Within LC-ωPBE-D3(BJ)/SMD//B3LYP-D4, the aqueous oxidation of the Si-C bond of SiF3-CH3 (a cluster model of a low-k organosilicate) by peracetic acid (3 extra explicit H2O, [etchant] = 1 M, multistep oxidation, not the lowest path found) (remark: this method missed its lab check) is found to have a Δ‡G at 25 °C (greatest increase from the reactants or any preceding local minimum) of 162.8 kJ/mol.

Si-O bond breaking by the H₃PO₄/H₃O⁺ pair in the water-solvated Si(OSiH₃)₂(CH₃)-OSiH₃ cluster model of a low-dielectric-constant organosilicate (with 3 extra waters treated explicitly, 1 mol L⁻¹ preassembled etchant, direct pathway involving no adduct) was studied in ωB97M-V/SMD//B3LYP-D4 (remark: this method missed its lab check), where its Δ‡G at 25 °C (greatest increase from the reactants or any preceding local minimum) equals 70.8 kJ/mol and its common logarithm of the transition-state theory (TST) rate per bond per second with 1 molar pre-associated etchant at 25 °C equals 0.4.

aqueous-phase Si–N bond breaking by HF in silicon nitride modeled by the Si(NH₂)₂F-NHSiH₃ cluster (with 3 extra explicit water molecules and 1 M etchant, via an associative route other than the lowest route identified) was studied in r²SCAN-D4/SMD//B3LYP-D4 (remark: this method missed its lab check; ωB97M-V's Si-N barriers are far below those from measured etch rates), where its Δ‡G at 25 °C (greatest increase from the reactants or any preceding local minimum) equals 66.1 kJ/mol.

Within ωB97M-V/C-PCM//B3LYP-D4, the aqueous cleavage of the Si-O bond of Si(OH)2-O in the ring Si(OH)2O(Si(OH)2O)3 (a cluster model of SiO2) by HF2⁻ (1 M etchant, 3 more waters treated explicitly, associative channel) (remark: this method missed its lab check) is found to have a Δ‡G at 25 °C (greatest increase from the reactants or any preceding local minimum) of 47.0 kJ/mol and a log10 of the Eyring rate constant per bond (s⁻¹) at 25 °C and 1 M etchant of 4.6.

the aqueous reaction in which water, with the help of ethane-1,2-diamine, splits the Si–O bond of Si(CH₃)(OH)₂–OSiH₃ (a cluster model of a low-dielectric-constant organosilicate) (1 M etchant, 3 more waters treated explicitly, associative channel) was studied in ωB97M-V/SMD//B3LYP-D4 (remark: this method missed its lab check), where its Δ‡G at 25 °C (greatest increase from the reactants or any preceding local minimum) equals 61.2 kJ/mol, its log10 of the Eyring rate constant per bond (s⁻¹) at 25 °C and 1 M etchant equals 2.1 and its base-10 logarithm of the second-order rate constant per bond in L/(mol·s) from the Eyring equation at 25 °C and infinite dilution equals 2.1.

the breaking of the Ge–F bond of [GeF₄-F]⁻(aq) by a water molecule with the aid of HF (1 M etchant, 3 more waters treated explicitly, associative channel) was studied in ωB97M-V/C-PCM//B3LYP-D4 (remark: this method missed its lab check), where its Δ‡G at 25 °C (greatest increase from the reactants or any preceding local minimum) equals 60.4 kJ/mol and its log10 of the Eyring rate constant per bond (s⁻¹) at 25 °C and 1 M etchant equals 2.2.

Within LC-ωPBE-D3(BJ)/SMD//B3LYP-D4, the aqueous cleavage of the Ge-Si bond of Ge(SiH3)(OH)2-SiH3 (a cluster model of SiGe) by water (3 further explicit waters, in pure water, an alternative to the lowest path found, direct path with no adduct) (remark: this method missed its lab check; ωB97M-V's barriers for Ge and SiGe are far above those from measured etch rates) is found to have a Δ‡G at 25 °C (greatest increase from the reactants or any preceding local minimum) of 171.7 kJ/mol.

Ga–P hydrolysis (cluster: Ga(OH)₂(H₂O)-PH₂, model for: GaP, reagent and solvent: water) (hydrolytic cleavage in neat water with 6 additional explicit waters) was studied in r²SCAN-D4/SMD//B3LYP-D4 (remark: this method missed its lab check; the metal has fewer neighbors than in many solids, so may react far more easily than its film; the metal may hold too few waters; ωB97M-V's barriers on metals are below measured ones), where its Δ‡G at 25 °C (greatest increase from the reactants or any preceding local minimum) equals 51.4 kJ/mol and its log10 of the reaction rate per bond in 1/s from the Eyring equation for pure water at 25 °C equals 3.8.

the aqueous SiCl₂(OH)-Cl + HF₂⁻ reaction (Si-Cl bond broken) (1 M etchant, 3 more waters treated explicitly, associative channel) was studied in r²SCAN-D4/SMD//B3LYP-D4 (remark: this method missed its lab check), where its Δ‡G at 25 °C (greatest increase from the reactants or any preceding local minimum) equals 27.6 kJ/mol and its log10 of the Eyring rate constant per bond (s⁻¹) at 25 °C and 1 M etchant equals 8.0.

F⁻-assisted hydrolysis of the Si–O bond in Si(OSiH₃)₂(OH)-OSiH₃ (SiO₂ cluster model) in aqueous solution (with 3 extra explicit water molecules and 1 M etchant, via an associative route other than the lowest route identified) was studied in PBE0-D3(BJ)/SMD//B3LYP-D4 (remark: this method missed its lab check), where its Δ‡G at 25 °C (greatest increase from the reactants or any preceding local minimum) equals 80.4 kJ/mol.

the aqueous cleavage of the Sn-O bond of Sn(OH)3-OSn(OH)3 (a cluster model of SnO2) by OH⁻ (1 further explicit water, etchant at 1 mol/L, hydrolysis) was studied in LC-ωPBE-D3(BJ)/SMD//B3LYP-D4 (remark: this method missed its lab check; the metal has fewer neighbors than in many solids, so may react far more easily than its film; the metal may hold too few waters; with so few waters the separated reactants lie too high, so the etchant seems too reactive; ωB97M-V's barriers on metals are below measured ones; forms with a further bridge, which can be much lower, were left out), where its Δ‡G at 25 °C (greatest increase from the reactants or any preceding local minimum) equals 45.7 kJ/mol and its log10 of the Eyring rate constant per bond (s⁻¹) at 25 °C and 1 M etchant equals 4.8.

Within PBE0-D3(BJ)/SMD//B3LYP-D4, the aqueous cleavage of the Si-H bond of SiH(SiH3)2-H (a cluster model of silicon) by water (1 further explicit water, in pure water, direct path with no adduct) (remark: this method missed its lab check) is found to have a Δ‡G at 25 °C (greatest increase from the reactants or any preceding local minimum) of 152.5 kJ/mol and a log10 of the reaction rate per bond in 1/s from the Eyring equation for pure water at 25 °C of -13.9.

the aqueous cleavage of the Si-Si bond of Si(SiH3)2(OH)-SiH3 (a cluster model of silicon) by HF (6 further explicit waters, etchant at 1 mol/L, associative path) was studied in PBE0-D3(BJ)/SMD//B3LYP-D4 (remark: this method missed its lab check), where its Δ‡G at 25 °C (greatest increase from the reactants or any preceding local minimum) equals 98.8 kJ/mol and its log10 of the Eyring rate constant per bond (s⁻¹) at 25 °C and 1 M etchant equals -4.5.

Within ωB97M-V/SMD//B3LYP-D4, the aqueous cleavage of the B-N bond of B(OH)2-NHB(NH2)2 (a cluster model of boron nitride) by HF2⁻ (1 M etchant, 3 more waters treated explicitly, associative channel) (remark: this method missed its lab check) is found to have a Δ‡G at 25 °C (greatest increase from the reactants or any preceding local minimum) of 58.6 kJ/mol, a log10 of the Eyring rate constant per bond (s⁻¹) at 25 °C and 1 M etchant of 2.5 and a base-10 logarithm of the second-order rate constant per bond in L/(mol·s) from the Eyring equation at 25 °C and infinite dilution of 2.5.

Within DLPNO-CCSD(T)/CBS//B3LYP-D4 plus ωB97M-V/SMD solvation, HF-induced rupture of the Si–Si bond in the model silicon cluster Si(OH)₃-SiH₃ in water with HCl present (microsolvated by 3 additional H2O, c(preassociated etchant) = 1 mol/L, associative path) (remark: this method missed its lab check) is found to have a Δ‡G at 25 °C (greatest increase from the reactants or any preceding local minimum) of 93.9 kJ/mol and a common logarithm of the transition-state theory (TST) rate per bond per second with 1 molar pre-associated etchant at 25 °C of -3.7.

aqueous Si–O scission in a Si(OSiH₃)(OH)₂-OSiH₃ cluster used to model SiO₂ (H2O as the attacking species, H₂PO₄⁻ as the assisting anion) (1 M etchant, 3 more waters treated explicitly, associative channel) was studied in PBE0-D3(BJ)/SMD//B3LYP-D4 (remark: this method missed its lab check), where its Δ‡G at 25 °C (greatest increase from the reactants or any preceding local minimum) equals 60.1 kJ/mol and its log10 of the Eyring rate constant per bond (s⁻¹) at 25 °C and 1 M etchant equals 2.3.

Within ωB97M-V/SMD//B3LYP-D4, the aqueous oxidation of the Si-Si bond of Si(SiH3)2(OH)-SiH3 (a cluster model of silicon) by H2O2 with HF (3 further explicit waters, etchant at 1 mol/L, its parts already together, an alternative to the lowest path found, multistep oxidation) (remark: this method missed its lab check) is found to have a Δ‡G at 25 °C (greatest increase from the reactants or any preceding local minimum) of 106.6 kJ/mol.

the aqueous cleavage of the Si-N bond of SiF-NH at a corner of the cage Si4(NH)6, whose other corners bear H (a cluster model of silicon nitride) by OH⁻ (3 further explicit waters, etchant at 1 mol/L, associative path) was studied in PBE0-D3(BJ)/SMD//B3LYP-D4 (remark: this method missed its lab check; ωB97M-V's Si-N barriers are far below those from measured etch rates), where its Δ‡G at 25 °C (greatest increase from the reactants or any preceding local minimum) equals 54.5 kJ/mol and its log10 of the Eyring rate constant per bond (s⁻¹) at 25 °C and 1 M etchant equals 3.2.

Within PBE0-D3(BJ)/SMD//B3LYP-D4, aqueous Si-O scission with F⁻ as the etching species (Si(OH)₃-OSi(OH)₃ cluster for SiO₂) (1 M etchant, 3 more waters treated explicitly, associative channel) (remark: this method missed its lab check) is found to have a Δ‡G at 25 °C (greatest increase from the reactants or any preceding local minimum) of 62.9 kJ/mol and a log10 of the Eyring rate constant per bond (s⁻¹) at 25 °C and 1 M etchant of 1.8.

Within ωB97M-V/SMD//B3LYP-D4, OH⁻-induced splitting of Si(OH)₃-OSiH₃ (SiO₂ model cluster) at its Si–O bond under aqueous conditions (1 M etchant, 3 more waters treated explicitly, associative channel) (remark: this method missed its lab check) is found to have a Δ‡G at 25 °C (greatest increase from the reactants or any preceding local minimum) of 55.4 kJ/mol, a log10 of the Eyring rate constant per bond (s⁻¹) at 25 °C and 1 M etchant of 3.1 and a base-10 logarithm of the second-order rate constant per bond in L/(mol·s) from the Eyring equation at 25 °C and infinite dilution of 6.2.

the aqueous cleavage of the In-O bond of In(OH)2(H2O)-OZn(OH)(H2O)2 (a cluster model of an oxide of In, Ga, Zn or Sn, such as IGZO or ITO) by HCl (3 more waters included explicitly, 1 mol dm⁻³ etchant with its components already associated, metal first takes up the new ligand) was studied in ωB97M-V/SMD//B3LYP-D4 (remark: this method missed its lab check; the metal has fewer neighbors than in many solids, so may react far more easily than its film; the metal may hold too few waters; ωB97M-V's barriers on metals are below measured ones; forms with a further bridge, which can be much lower, were left out), where its Δ‡G at 25 °C (greatest increase from the reactants or any preceding local minimum) equals 29.8 kJ/mol and its common logarithm of the transition-state theory (TST) rate per bond per second with 1 molar pre-associated etchant at 25 °C equals 7.6.

Within r²SCAN-D4/SMD//B3LYP-D4, Si-O bond breaking by H2O, with assistance from NH₃, in the water-solvated Si(OSiH₃)₂F-OSiH₃ cluster model of SiO₂ (with 3 extra explicit water molecules and 1 M etchant, via an associative route other than the lowest route identified) (remark: this method missed its lab check) is found to have a Δ‡G at 25 °C (greatest increase from the reactants or any preceding local minimum) of 55.0 kJ/mol.

Within r²SCAN-D4/SMD//B3LYP-D4, OH⁻ attack on SiH(GeH₃)F–H (molecular model of SiGe) in water with rupture of the Si–H bond (with 3 extra explicit water molecules and 1 M etchant, via an associative route other than the lowest route identified) (remark: this method missed its lab check; rough, as a constrained structure stands in for a saddle) is found to have a Δ‡G at 25 °C (greatest increase from the reactants or any preceding local minimum) of 38.2 kJ/mol.

Within ωB97M-V/SMD//B3LYP-D4, the aqueous cleavage of the Ga-O bond of Ga(OH)2(H2O)-OGa(OH)2(H2O) (a cluster model of Ga2O3) by H3PO4 (3 further explicit waters, etchant at 1 mol/L, an alternative to the lowest path found, a path on which the metal first binds the new group) (remark: this method missed its lab check; the metal has fewer neighbors than in many solids, so may react far more easily than its film; the metal may hold too few waters; ωB97M-V's barriers on metals are below measured ones; forms with a further bridge, which can be much lower, were left out) is found to have a Δ‡G at 25 °C (greatest increase from the reactants or any preceding local minimum) of 35.1 kJ/mol.

the aqueous oxidation of the Si-Ge bond of Si(OSiH3)(GeH3)2-GeH3 (a cluster model of SiGe under its native oxide) by H2O2 (3 further explicit waters, etchant at 1 mol/L, multistep oxidation) was studied in ωB97M-V/C-PCM//B3LYP-D4 (remark: this method missed its lab check; ωB97M-V's barriers for Ge and SiGe are far above those from measured etch rates), where its Δ‡G at 25 °C (greatest increase from the reactants or any preceding local minimum) equals 108.2 kJ/mol and its log10 of the Eyring rate constant per bond (s⁻¹) at 25 °C and 1 M etchant equals -6.2.

the aqueous cleavage of the Si-O bond of Si(CH3)3-OSiH3 (a cluster model of a low-k organosilicate) by water (helped by F⁻) (extra explicit H2O: 3, etchant: 1 mol/L, pathway: direct, no adduct) was studied in PBE0-D3(BJ)/SMD//B3LYP-D4 (remark: this method missed its lab check), where its Δ‡G at 25 °C (greatest increase from the reactants or any preceding local minimum) equals 117.0 kJ/mol and its log10 of the Eyring rate constant per bond (s⁻¹) at 25 °C and 1 M etchant equals -7.7.

Within PBE0-D3(BJ)/SMD//B3LYP-D4, Zr–O bond cleavage by HCl in the zirconium silicate cluster model Zr(OH)₃-OSi(OH)₃ in aqueous solution (3 more waters included explicitly, 1 mol dm⁻³ etchant with its components already associated, metal first takes up the new ligand) (remark: this method missed its lab check; the vibrations don't confirm a saddle; the metal has fewer neighbors than in many solids, so may react far more easily than its film; the metal may hold too few waters; ωB97M-V's barriers on metals are below measured ones; forms with a further bridge, which can be much lower, were left out) is found to have a Δ‡G at 25 °C (greatest increase from the reactants or any preceding local minimum) of 60.2 kJ/mol and a common logarithm of the transition-state theory (TST) rate per bond per second with 1 molar pre-associated etchant at 25 °C of 2.2.

Si-N bond breaking in silicon nitride (modeled by the cluster Si(OH)₃-NHSiH₃) by an aqueous etchant of HF plus H₃PO₄ (microsolvated by 3 additional H2O, c(preassociated etchant) = 1 mol/L, associative path) was studied in r²SCAN-D4/SMD//B3LYP-D4 (remark: this method missed its lab check; ωB97M-V's Si-N barriers are far below those from measured etch rates), where its Δ‡G at 25 °C (greatest increase from the reactants or any preceding local minimum) equals 34.6 kJ/mol and its common logarithm of the transition-state theory (TST) rate per bond per second with 1 molar pre-associated etchant at 25 °C equals 6.7.

Within DLPNO-CCSD(T)/CBS//B3LYP-D4 plus ωB97M-V/SMD solvation, the aqueous-phase attack of the HF₂⁻ ion that cleaves the Si–N bond of SiH(OH)₂-NHSiH₃ (a cluster representing silicon nitride) (1 M etchant, 3 more waters treated explicitly, associative channel) (remark: this method missed its lab check; ωB97M-V's Si-N barriers are far below those from measured etch rates) is found to have a Δ‡G at 25 °C (greatest increase from the reactants or any preceding local minimum) of 65.4 kJ/mol and a log10 of the Eyring rate constant per bond (s⁻¹) at 25 °C and 1 M etchant of 1.3.

the aqueous cleavage of the Al-O bond of [Al(OH)3-OSi(OH)3]⁻ (a cluster model of a silicate of Al) by HF with H3O⁺ (3 more waters included explicitly, 1 mol dm⁻³ etchant with its components already associated, metal first takes up the new ligand) was studied in ωB97M-V/C-PCM//B3LYP-D4 (remark: this method missed its lab check; the metal has fewer neighbors than in many solids, so may react far more easily than its film; the metal may hold too few waters; ωB97M-V's barriers on metals are below measured ones; forms with a further bridge, which can be much lower, were left out), where its Δ‡G at 25 °C (greatest increase from the reactants or any preceding local minimum) equals 40.6 kJ/mol and its common logarithm of the transition-state theory (TST) rate per bond per second with 1 molar pre-associated etchant at 25 °C equals 5.7.

acid hydrolysis of the Ti–O bond in the TiO₂ cluster model Ti(OH)₃-OTi(OH)₃ by aqueous H₃O⁺ (1 M etchant, +3 explicit H2O, hydrolytic cleavage) was studied in PBE0-D3(BJ)/SMD//B3LYP-D4 (remark: this method missed its lab check; the metal has fewer neighbors than in many solids, so may react far more easily than its film; the metal may hold too few waters; ωB97M-V's barriers on metals are below measured ones; forms with a further bridge, which can be much lower, were left out), where its Δ‡G at 25 °C (greatest increase from the reactants or any preceding local minimum) equals 45.2 kJ/mol and its log10 of the Eyring rate constant per bond (s⁻¹) at 25 °C and 1 M etchant equals 4.9.

the aqueous cleavage of the Si-O bond of Si(OH)3-OSiH3 (a cluster model of SiO2) by acid hydrolysis with H3O⁺ (no further explicit waters, etchant at 1 mol/L, associative path) was studied in ωB97M-V/C-PCM//B3LYP-D4 (remark: this method missed its lab check; with so few waters the separated reactants lie too high, so the etchant seems too reactive), where its Δ‡G at 25 °C (greatest increase from the reactants or any preceding local minimum) equals 56.5 kJ/mol and its log10 of the Eyring rate constant per bond (s⁻¹) at 25 °C and 1 M etchant equals 2.9.